Computed values

HSE06 hybrid DFT run on A15 tungsten, Cd_W center (14-fold site), substituted fraction x = 1/32 finished: substitution energy = 3.1 eV
r2SCAN meta-GGA run on Rh2Al5 (P63/mmc), Co_Rh center (9-fold site), substituted fraction x = 1/8 finished: substitution energy = 1.1 eV
r2SCAN meta-GGA run on CeNiAs (P-6m2), Si substituting for As, 1 in 8 (remark: doubtful: it includes the strain energy of another functional's geometry) finished: substitution energy = 1.1 eV
rev-vdW-DF2 run on InSbTe2 (P4/mmm), Pb_Sb center, substituted fraction x = 1/8 (remark: doubtful: it includes the strain energy of another functional's geometry) finished: substitution energy = -0.4 eV
HSE06 hybrid DFT run on Ta2CN (P-6m2), S_C center, substituted fraction x = 1/8 finished: substitution energy = -1.3 eV
HSE06 hybrid DFT run on Ag4CdGe2S7 (Cc), Ga_Ge center (site 1 of 2), substituted fraction x = 1/4 (remark: doubtful: it includes the strain energy of another functional's geometry) finished: substitution energy = 0.3 eV
mBEEF run on Zr6RhAl2 (P-62m), Ge_Al center, substituted fraction x = 1/6 (remark: doubtful: it includes the strain energy of another functional's geometry) finished: substitution energy = -0.9 eV
HSE06 hybrid DFT run on Pa (protactinium) (I4/mmm), Sc_Pa center, substituted fraction x = 1/32 (remark: doubtful: it includes the strain energy of another functional's geometry) finished: substitution energy = 0.6 eV
r2SCAN-L run on Cu2HgSnS2Te2 (Fmm2), Ag_Hg center, substituted fraction x = 1/4 (remark: doubtful: it includes the strain energy of another functional's geometry) finished: substitution energy = -0.1 eV
SevenNet-0 (machine-learned potential) run on LuCo3 (C2/m), Ni_Co center (site 2 of 3), substituted fraction x = 1/27 finished: substitution energy = -0.2 eV
r2SCAN+D3(BJ) run on Nb2Pt3S8Se2 (P-3m1), As substituting for Se, 1 in 6 finished: substitution energy = 0.8 eV
r2SCAN+D3(BJ)-ATM run on BaLaAl2O6 (Fm-3m), Sc_La center, substituted fraction x = 1/4 finished: substitution energy = 2.2 eV